Simulation summary

Compound	Space group	Method	Energy of mixing from HgZnO2 and HgSrO2 in the R-3m structure [meV/atom]
Hg2SrZnO4	P2/m	DFT-HSE06	74.55